Q: What does hybrid DFT (HSE06) give for Ba2HfO12Sr2Zr3 [Pm, #6]?
A: The computed band gap is 5.09 eV.